First-principles data

Formula & Space group & Case & Theory & Result \\
\hline
ordered Mg$_{0.75}$Zn$_{0.25}$O & #221 & -1% (001) biaxial strain & rigid-ion Morse (force field) & strain energy per atom 2.024 meV atom⁻¹; ⟨σ$_{∥}$⟩ (tension positive) -3.538 GPa \\
BaAu$_{2}$ & #191 & +1% (10$\bar{1}$0) biaxial strain & MACE-MPA-0 (machine-learned potential) & strain energy per atom 0.887 meV atom⁻¹; ⟨σ$_{∥}$⟩ (tension positive) 0.477 GPa \\
α-germanium telluride & #160 & -1% (0001) biaxial strain & PET-OMAD-S (machine-learned potential) & strain energy per atom 1.192 meV atom⁻¹; ⟨σ$_{∥}$⟩ (tension positive) -0.743 GPa \\
zinc-blende gallium arsenide & #216 & +2.4% axial strain in the [110] direction & DFT-LDA & strain energy per atom 4.416 meV atom⁻¹; σ (uniaxial, tension positive) 2.696 GPa \\
SiC (silicon carbide) & #156 & -0.75% (0001) biaxial strain & DFT (PBE) & strain energy per atom 2.192 meV atom⁻¹; ⟨σ$_{∥}$⟩ (tension positive) -4.165 GPa \\
ZrSiC$_{2}$ & #156 & +1.2% axial strain in the [11$\bar{2}$0] direction & r2SCAN meta-GGA & strain energy per atom 1.169 meV atom⁻¹; σ (uniaxial, tension positive) 2.347 GPa \\
ordered Sn$_{0.25}$Si$_{0.75}$ & #156 & -0.8% (0001) biaxial strain & vdW-DF-cx & strain energy per atom 1.690 meV atom⁻¹; ⟨σ$_{∥}$⟩ (tension positive) -1.427 GPa \\
CaCN2 & R-3m & -0.75% biaxial strain in the (0001) plane & WC & strain energy per atom 0.555 meV atom⁻¹; ⟨σ$_{∥}$⟩ (tension positive) -0.842 GPa \\